First-principles data

ferroelectric Pca2_1 ZrO2(001) film sandwiched between W(110) electrodes under short-circuit conditions, 8 cation planes thick, bcc W strained to fit the film, abrupt single-domain model, polarization counted from cubic fluorite, with 1/2 O added for each outermost cation at its top interface, polarized toward the top interface by RPBE on r²SCAN+rVV10 geometries (remark: the same calculation in HSE06 missed its lab check) -> electron barrier (interface that the polarization points away from) 1.34 eV, electron barrier (interface that the polarization points toward) 1.09 eV, hole barrier (interface that the polarization points away from) 2.62 eV, hole barrier (interface that the polarization points toward) 2.86 eV
cubic zirconium(III) nitride (Fm-3m), Ar bound to the N vacancy by r2SCAN (remark: not checked against measurements; the small cell strains the interstitial, raising its energy) -> log10 of the vacancies per host atom needed to trap half of the Ar (100 °C) -58.4, log10 of the vacancies per host atom needed to trap half of the Ar (400 °C) -32.3, log10 of the vacancies per host atom needed to trap half of the Ar (800 °C) -20.1